DFT results

transition-state theory on rev-vdW-DF2//r2SCAN+rVV10 predicts that the reaction O-H* + Ru(cymene)(chd) → O-Ru(chd)(cymene·H)* (Ru(cymene)(chd) = (1,3-cyclohexadiene)(p-cymene)ruthenium) at a full inhibitor layer of acetic acid (bound by AcOH + OH* → C2H3O2* + H2O; 3.4 per nm²) on non-crystalline SiO₂ with 4.1 surface OH groups per square nanometer (cell footprint 1.45 nm², gas pressure set to 10 Pa) (remark: not checked against measurements; an unconfirmed saddle; one patch of a glass that a learned potential made; the slab has a lower form; with estimated vibrations) has a log10 of the forward rate constant from the adsorbed state (s⁻¹) at 250 °C of -14.3.